| Crystal | Symmetry | Case | Theory | Remark | Result |
|---|---|---|---|---|---|
| Al2InN3 | Cm | - | DFT (PBEsol) | doubtful: it includes the strain energy of another functional's geometry | formation enthalpy -0.90 eV/atom |
| TiHfSr2O6 | I4/m | (100) surface plane, 11.3-Å-thick slab | DFT (PBE) | - | surface energy 1.00 J/m² |
| ordered Mg0.5Hg0.5S | P-4m2 | Au incorporated on the Hg sublattice (AuHg), 1 out of 8 | r²SCAN+SOC | doubtful: it includes the strain energy of another functional's geometry | substitution energy 1.66 eV |
| BiVP2Br2 | Pm | sheet, 1 layer | DFT-LDA | - | largest local magnetic moment (spin contribution) 0.000 μ_B |
| YCBr | C2/m | - | PBE+D3(BJ) | - | formation enthalpy -1.28 eV/atom |
| Sn2S3Se | R-3m | - | r2SCAN meta-GGA | - | cell length a 7.525 Å; length of lattice vector c 18.03 Å |
| PdIrSi2 | Pmm2 | Ga incorporated on the Si sublattice (GaSi) (site 4 of 6), 8.33% Ga doping | DFT (PBE) | - | electronic density of states near the Fermi level (within about 0.4 eV) 0.322 states/eV per atom |
| BiPdAu2 | P4/mmm | - | DFT (PBEsol) | - | electronic density of states near the Fermi level (within about 0.4 eV) 0.395 states/eV per atom |
| L11 PtPd | - | Zn incorporated on the Pd sublattice (ZnPd), 1 out of 16 | DFT-LDA | doubtful | substitution energy -1.44 eV |
| LaSi2NbO8 | I-4m2 | - | DFT (PBEsol) | doubtful | reciprocal of the direction-averaged inverse hole effective mass 1.285 m0 |
| rock-salt ZrC | Fm-3m | - | RPBE | - | electronic density of states near the Fermi level (within about 0.4 eV) 0.162 states/eV per atom |
| GaAl2P3 | P3m1 | (11-20) surface, 7.7 Å film | DFT-LDA | - | electron affinity χ 4.57 eV |